Computed values

| Compound | System | Functional | Remark | Result |
|---|---|---|---|---|
| a-InGaZnO₄ at a low density of 5.24 g/cm³ | Zn atom (bonded to 3 O at 1.87 to 1.96 Å), no defects, quench #3 | r²SCAN with semicore states | such values missed their lab check; a learned potential made the glass | electric quadrupole interaction constant C_Q(⁶⁷Zn) 48.7 MHz |
| gaseous TaO(OMe)3 | name: trimethoxooxotantalum | binary-encounter-Bethe (BEB) theory on Hartree-Fock orbitals with an ωB97M-V threshold | not checked against measurements; Hartree-Fock's electronic state may differ from DFT's | total EI cross section (100 eV) 17.4 Å²; total EI cross section (200 eV) 14.6 Å²; total EI cross section (500 eV) 8.99 Å²; total EI cross section (1000 eV) 5.55 Å² |
| gas-phase reaction CH3CH(CH3)CH3 → CH3C(CH2)CH3 + H2 | - | rev-vdW-DF2//PBE0-D3(BJ) | not checked against measurements | heat of reaction, ΔH, at 298 K 106.8 kJ/mol |
| non-crystalline In–Ga–Zn oxide with [In]:[Ga]:[Zn] = 3:1:2 | O atom (of those within 4 Å) whose 1s level changes most at an O vacancy holding two H (charge 0) | r²SCAN | such values missed their lab check; a learned potential made the glass; some sites include a lasting rearrangement of the glass | absolute value of C_Q(¹⁷O), averaged over 5 sites 3.65 MHz; ¹⁷O NMR quadrupolar coupling magnitude abs(C_Q), lowest of 5 sites 1.62 MHz; ¹⁷O NMR quadrupolar coupling magnitude abs(C_Q), highest of 5 sites 6.03 MHz; SD (1σ) of abs(C_Q) for ¹⁷O over 5 sites 1.94 MHz |
| F-covered W(110) at a coverage of 21.2 F atoms/nm², starting from the clean surface | in-plane supercell area: 0.85 nm2 | r²SCAN+rVV10 | a rebuilt layer, which a real surface needn't reach | q_W from Bader analysis before modification, averaged over surface W that will bond to 3 added F -0.07 e; mean net atomic charge (Bader) after modification, surface W with 3 added F neighbours 0.78 e; ⟨d(W–W)⟩ of the intact back bonds before modification for surface W bonded to 3 of the added F atoms 2.716 angstrom; mean W–W back-bond length after modification, intact back bonds of surface W bonded to 3 added F 2.733 angstrom |
| clean Ru(0001) | reaction TaCl5 → TaCl4* + Cl* at a full inhibitor layer of aniline (bound by aniline → C6H6N* + ½ H2; 1.9 per nm²), less one molecule per cell,, 1.57 nm² periodic slab model | r²SCAN+rVV10 | - | d_TS(Ta–Cl), reacting atoms 2.96 angstrom; d_TS(Cl–Ru), reacting atoms 2.39 angstrom |
| the gas-phase ion-pair formation e⁻ + Zr(iPr)(OMe)3 → Zr(iPr)(OMe)2⁺ (rearranged) + OCH3⁻ + e⁻ | - | B2GP-PLYP-D3(BJ)//ωB97X-D3(BJ) | not checked against measurements | thermochemical threshold at 0 K 9.04 eV |
| Σ5 (210)[001] symmetric tilt grain boundary in bcc Ta | - | r²SCAN | not checked against measurements | energy per unit area to cleave the defect-free crystal along the boundary planes 5.47 J/m2 |